Calculated properties

DD-PBE0 on HSE06 geometries predicts that an O-site vacancy (V_O) in hexagonal lanthana (charge -1, spin 1/2, on the O site with 6 La at a mean 2.73 Å, about C3v symmetry, nucleus: La with 6 O at 2.34 to 2.73 Å, 6.13 Å from the atom with the most spin, mean of 3 alike) (remark: hardly checked against measurements for such a metal; this charge is never the stable one; the defect's images may have set the spin's place; the orbital term is left out, and may be large; the isotropic part lacks core polarization) has a ¹³⁹La isotropic hyperfine coupling constant of -6.96 MHz and a lanthanum-139 axial hyperfine parameter b (with A∥ = a + 2b) of -0.70 MHz.